Calculated properties

- H_i defect in amorphous Ga-Zn oxide, cation ratio Ga:Zn = 1:5: r2SCAN (remark: a learned potential made the glass; the activation energy is too high, to judge by measurements) standard deviation across samples of the long-range diffusion barrier starting from the lowest-energy site, charge +1 0.17 eV
- V_O with added F near the a-HfO2/a-InGaZnO4 interface, 6.3 Å from interface 1 on the amorphous InGaZnO4 side: HSE06 (remark: one site in one model; a nearby site is lower; a lower state of another sort isn't counted; a lower structure may be missing; not checked against measurements) passivation reaction energy referenced to F2 molecules, with the Fermi level at mid-gap of amorphous InGaZnO4 (negative = exothermic) -3.15 eV, reaction energy of passivation by HF with release of 1/2 H2, Fermi level at midgap of amorphous InGaZnO4 (negative = exothermic) -0.24 eV
- gaseous HfCl3(OPh), name: trichloro(phenoxo)hafnium: binary-encounter-Bethe (BEB) theory on Hartree-Fock orbitals with an ωB97M-V threshold (remark: not checked against measurements; Hartree-Fock's electronic state may differ from DFT's) peak total electron-impact ionisation cross-section 25.1 Å², E(σ_max) for electron-impact ionization 76 eV
- the transition state of the gas-phase protolysis RuCp2 + HCl → RuCpCl + CpH, singlet path: ωB97X-D3(BJ) r_H–C (forming bond) 1.16 Å, Mayer bond order (MBO) of the H–C bond being formed 0.73
- gas-phase dissociative electron attachment e⁻ + MoCp2Me → MoCpMe⁻ + Cp: ωB97M-V//ωB97X-D3(BJ) (remark: not checked against measurements) thermodynamic energy threshold E_thr at 0 K 3.68 eV
- Ce-doped polar orthorhombic ZrO2 (Pca2₁) with Ce on 3.12% of cation sites, relaxed lattice parameters and positions (zero stress), one Zr31CeO64 SQS, no configurational averaging: HSE06 (remark: not checked against measurements) calculated bandgap (counting any defect levels) 4.14 eV
- clean (0001) surface of ruthenium, O atom (in C5H7O2; bonded to C, and to Ru of the surface; O-C 1.31 Å, O-surface Ru 2.03 Å) of the adsorbed product of the step Cu(acac)2 → Cu(acac)* + acac*, θ = 0.99 nm⁻²: r²SCAN on r²SCAN+rVV10 geometries (remark: the product may have lower forms) ground-state Bader charge of O -1.10 e, Q_Bader of O (final state, incl. core-hole charge) -0.70 e, gain in QTAIM electron population of the adsorbate due to the core hole (exaggerates the charge transfer) 0.78
- XeF2 precursor or reactant on an unpassivated monoclinic HfO2(-111) surface, coverage 0.76 per nm², reacted: split into Xe (on Hf) and 2 × F (on Hf), 2 Xe-F bonds opened: r²SCAN+rVV10 (remark: not checked against measurements; other products may be lower) E_ads for reactive adsorption from the gas phase (negative if exothermic) -2.88 eV
- Al(C2H5)2I adsorbed on Al/Sc-terminated Al3Sc(111): rev-vdW-DF2 (remark: an adsorbate has partly split; some starts fell apart, so it may be short-lived) maximum Al-C bond length within the adsorbate 2.01 Å, maximum C-C bond length within the adsorbate 1.54 Å, intramolecular Al–I bond length of the adsorbed species 3.08 Å
- product complex of the gas-phase protolysis Rh(cod)Cp + N2H4 → Rh(NH2NH)(cod) + CpH, singlet; cod: 1,5-cyclooctadiene: ωB97X-D3(BJ) r_H–C (bond formed during the reaction) 1.10 Å, H-C Mayer bond order (bond formed by the reaction) 0.91
- the aqueous cleavage of the In-N bond of In(OH)2(H2O)-NHIn(OH)2(H2O) (a cluster model of InN) by acid hydrolysis with H3O⁺, 3 further explicit waters, etchant at 1 mol/L, hydrolysis: ωB97M-V/SMD//B3LYP-D4 (remark: this method missed its lab check; includes the metal's uptake of water; the metal may hold too few waters; forms with a further bridge, which can be much lower, were left out) complexation free energy at 25 °C (reactant complex minus separated reactants) -75.4 kJ mol⁻¹, Gibbs energy of the transition state relative to the separated reactants (In-N breaks and 2 H transfers, 25 °C) 1.7 kJ/mol, product-complex free energy at 25 °C, referenced to the free reactants -66.8 kJ mol⁻¹
- gas-phase reaction SiEtF3 → SiHF3 + C2H4: transition-state theory on CCSD(T)//PBE0-D3(BJ) (remark: not checked against measurements) decadic logarithm of k∞ in s⁻¹ at a temperature of 200 °C -28.0, decadic logarithm of k∞ in s⁻¹ at a temperature of 300 °C -20.9, decadic logarithm of k∞ in s⁻¹ at a temperature of 400 °C -15.9
- ZrIr intermetallic (Cmcm): r²SCAN + spin-orbit coupling (remark: not checked against measurements) (ρ₀λ)_a, constant mean free path 9.92 ×10⁻¹⁶ Ω m², resistivity–mean free path product for transport along b, constant-λ approximation 53.9 ×10⁻¹⁶ Ω m², ρλ along the c axis at constant λ 22.1 ×10⁻¹⁶ Ω m², ρλ averaged over directions at constant λ 18.2 ×10⁻¹⁶ Ω m²
- amorphous SiO2 with 4.1 OH per nm², reaction O-[C5H13O2Si]* + Hf(OtBu)4 → O-Hf(OtBu)3* + [C5H13O2Si]OtBu (Hf(OtBu)4 = tetrakis(tert-butoxo)hafnium) at a full inhibitor layer of trimethoxy(propyl)silane (bound by Si(nPr)(OMe)3 + H* → SiC5H13O2* + CH4O; 2.8 per nm²), 1.45 nm² cell: rev-vdW-DF2//r²SCAN+rVV10 (remark: not checked against measurements; from a constrained structure, not a true saddle; one patch of a glass that a learned potential made; the slab has a lower form) apparent barrier (transition state vs. separated reactants) 4.79 eV, activation energy from the adsorbed state 5.57 eV
- bare AlN(10-10), etch step *NH + HCl(g) → Cl (on 1 Al) + *NH-H (HCl splitting its H-Cl bond; once the site has reacted with 1 HCl), 0.93 nm² cell: r²SCAN+rVV10 slab HOMO energy vs. vacuum before the reaction step -6.24 eV, position of the slab's lowest empty level prior to reaction, with the vacuum level set to zero -3.24 eV, difference in outward supercell dipole between the transition state and the starting surface (TS minus surface) 0.09 e Å
- amorphous In-Zn-O with In:Zn = 2:1, O atom (neighbours In at 2.13 Å (which has 6 O), In at 2.18 Å (3 O), In at 2.22 Å (5 O), In at 2.32 Å (5 O); 2.04 Å from the defect) at an O vacancy holding one H (charge -1; as H on metal; the missing O was bonded to 3 In and 1 Zn; nearest metals In at 1.8 Å, In at 2.0 Å, Zn at 2.1 Å, In at 3.2 Å and In at 3.4 Å): LAK on r²SCAN geometries (remark: such values missed their lab check; a learned potential made the glass; it may ionize in a larger cell; metals trap two of the electrons, and in HSE06 such forms are almost never as stable as charge +1; includes a lasting rearrangement of the glass) NQCC C_Q for ¹⁷O -2.84 MHz, EFG asymmetry parameter η 0.39
- CH3OH adsorbed on Si-terminated Mo5Si3(110): optB88-vdW//rev-vdW-DF2 (remark: the same calculation in rev-vdW-DF2 missed its lab check on binding energies) harmonic ΔG_ads at 200 °C, 10 Pa 0.58 eV, harmonic ΔG_ads at 300 °C, 10 Pa 0.83 eV, harmonic ΔG_ads at 400 °C, 10 Pa 1.07 eV
- 3-monolayer-thick InSe film stacked AbbA/BccB/CaaC from bottom to top, anion positions in capital letters, lowest atomic plane first: rev-vdW-DF2 (remark: not checked against measurements) change in average atomic-site electrostatic potential from layer 1 to layer 2 (numbered from the bottom up) 10.4 mV, change in average atomic-site electrostatic potential from layer 2 to layer 3 (numbered from the bottom up) -26.5 mV
- gas-phase reaction Se(SH)2 → Se(SH) + SH: a collision-limit estimate on CCSD(T)//PBE0-D3(BJ) (remark: not checked against measurements) upper-bound log10 k(p→∞) at 200 °C, with k in s⁻¹ -5.5, upper-bound log10 k(p→∞) at 300 °C, with k in s⁻¹ -1.5, upper-bound log10 k(p→∞) at 400 °C, with k in s⁻¹ 1.3
- gas-phase dissociative ionization e⁻ + RhCp(thf) → Rh(thf) + Cp⁺ + 2 e⁻, thf: tetrahydrofuran: ωB97M-V//ωB97X-D3(BJ) (remark: not checked against measurements; a ground state's spin is unsure) thermodynamic energy threshold E_thr at 0 K 11.72 eV
- W (Im-3m), Al on W's site at the top of the slip by 1/2[11-1] on (112): r2SCAN (remark: not checked against measurements) E_seg at the site nearest the fault plane, negative for binding -0.654 eV
- amorphous Si3N4 with 4.3 NH2 and 4.3 NH per nm², reaction N-H* + HfI4 → N-HfI3* + HI at a full inhibitor layer of acetic acid (bound by AcOH + NH2* → C2H3O2* + NH3; 4.3 per nm²), less one molecule per cell,, 1.16 nm² cell, gas at 10 Pa: transition-state theory on r²SCAN+rVV10 (remark: not checked against measurements; its edge-sharing tetrahedra may be unusually reactive; one patch of a glass that a learned potential made; the slab has a lower form; with estimated vibrations) lg(r_net / s⁻¹) per site, competing pathways excluded, T = 150 °C -7.0, lg(r_net / s⁻¹) per site, competing pathways excluded, T = 250 °C -3.2, lg(r_net / s⁻¹) per site, competing pathways excluded, T = 350 °C -0.7
- reaction Ti(N(CH3)2)2Cl2* → Ti(N(CH3)2)2Cl* + Cl* on Si-terminated C54-TiSi2(111): RPBE//rev-vdW-DF2 (remark: the reactant is unbound in this method, so this means little) ETS − EIS, with the adsorbed reactant as initial state 0.91 eV
- *SiClI → *SiI + *Cl on the Ni/Si-terminated NiSi(111) facet: harmonic transition-state theory on RPBE//rev-vdW-DF2 (remark: no saddle, as the path falls straight to the products; further bonds break past the saddle) log10 of the site-normalized backward rate constant in s⁻¹ at unit coverages, 300 °C 2.2
- gaseous InMe2(SiMe3), name: dimethyl(trimethylsilyl)indium: binary-encounter-Bethe (BEB) theory on Hartree-Fock orbitals with an ωB97M-V threshold (remark: not checked against measurements) electron-impact TICS at 10 eV 0.560 Å², electron-impact TICS at 12 eV 1.42 Å², electron-impact TICS at 15 eV 3.41 Å², electron-impact TICS at 20 eV 8.69 Å², electron-impact TICS at 30 eV 15.8 Å², electron-impact TICS at 50 eV 21.5 Å²
- ionizing collision of an electron with a free MgF2 molecule producing MgF + F⁺ + 2e: PBE0-D3(BJ)//ωB97X-D3(BJ) (remark: not checked against measurements) thermodynamic energy threshold E_thr at 0 K 23.16 eV
- an intermediate of the gas-phase ligand exchange HfF4 + SiH2Cl2 → HfHF3 + SiHCl2F, singlet, with both the old and the new bonds: ωB97X-D3(BJ) r_Si–F (bond formed during the reaction) 1.68 Å, Si-F Mayer bond order (bond formed by the reaction) 0.87
- gaseous triisopropylaluminium (Al(iPr)3), Al atom (bonded to 3 C), free gas-phase molecule: PBEsol ΔSCF on r²SCAN+rVV10 geometries (remark: its lab check passed, but lacked some of these elements; its calibration, in a metal, may not carry over) Al 2p3/2 XPS binding energy on the vacuum scale with single-line experimental calibration 78.64 eV
- neutral F atom interacting with a neutral Te atom in vacuum, zero of energy at infinitely separated atoms, lowest electronic state obtained: scalar-relativistic LDA (remark: not checked against measurements) interaction energy at a separation of 1.8 Å -4.742 eV
- amorphous 5:1:6 indium-gallium-zinc oxide, Zn atom (bonded to 4 O; 3.61 Å from the defect) at an O vacancy (charge +2; the missing O was bonded to 2 In and 2 Zn; nearest metals In at 2.5 Å, Zn at 2.6 Å, Zn at 2.6 Å, Zn at 2.6 Å and In at 2.7 Å): r2SCAN (remark: not checked against measurements; a learned potential made the glass; without the cell's charged background, about 0.2 eV higher per unit of positive charge; with the core hole its sign may differ) initial-state Zn 1s core-level shift (CLS) from the mean Zn binding energy in the defect-free film -0.01 eV, ΔEB(Zn 1s, initial state) with respect to the same site in the defect-free cell 0.16 eV
- bare TiN(100), MoF6 adsorbed on a full inhibitor layer of bis(dimethylamino)dimethylsilane (bound by SiMe2(NMe2)2 → SiC4H12N* + C2H6N*; 1.1 per nm²), 1.78 nm² cell, gas at 10 Pa: transition-state theory on optB88-vdW//r²SCAN+rVV10 (remark: not checked against measurements; its electronic state is in doubt; with estimated vibrations) log10 of the equilibrium fractional coverage by the intact molecule at 400 °C, ignoring reactions 0.0
- gas-phase dissociation GeMe2Br⁺ → GeMe2⁺ + Br: ωB97M-V//ωB97X-D3(BJ) (remark: not checked against measurements) dissociation energy D_0 3.44 eV